Computed values

LaFeCoB2 (#119), point defect La_Fe⁰, 25-atom cell
functional: HSE
remark: doubtful: the average over energy may be far from the value at the Fermi level itself, and can even change the other way
near-Fermi-level density of states (DOS, window half-width ≈ 0.4 eV): 0.305 states/eV per atom

MoN (#194)
functional: r²SCAN
near-Fermi-level density of states (DOS, window half-width ≈ 0.4 eV): 0.386 states/eV per atom

Ta2W2Mo (#166), point defect Hf_W, 1 in 14
functional: HSE
near-Fermi-level density of states (DOS, window half-width ≈ 0.4 eV): 0.545 states/eV per atom

BaCoSi2 (Pmmn)
functional: MS1
near-Fermi-level density of states (DOS, window half-width ≈ 0.4 eV): 0.516 states/eV per atom